Computed values

Within PBE, VOsB8 (P21212) is found to have a calculated electronic band gap of 0.0 eV.

Within PBE, Na2Zn2O3 (P21/c) is found to have a calculated electronic band gap of 1.1 eV.

B2C2N (R-3m) was studied in r²SCAN, where its calculated electronic band gap equals 0.0 eV.

Within r²SCAN0, LiBF4 (I-4) is found to have a calculated electronic band gap of 11.8 eV.